Calculated properties

Crystal & Space group & Method & Density of states at the Fermi energy [per eV per atom] \\
\hline
Sr$_{2}$Au$_{2}$Ge & No. 12 & r²SCAN & 0.43 \\